PBEsol predicts that Ra2TeO5 (space group Pnma) has a magnetic moment per atom of 0.00 μB/atom.